We ran r2SCAN on an a-TiO2/GaP gate stack (remark: a learned potential made the glass; this method failed its lab check) and found that its insulator density is 3.211 g/cm³ and its insulator's optical permittivity is 4.547.